Calculated properties

| crystal | space group | case | functional | avg. NN distance r_NN [Å] | vertical distance between the film's topmost and bottommost nuclei [Å] | smallest interatomic separation [Å] |
|---|---|---|---|---|---|---|
| A-type O3Y2 | P-3m1 | (0001) slab, 11.6 Å film | GGA-PBEsol | 2.261 | 9.946 | 2.186 |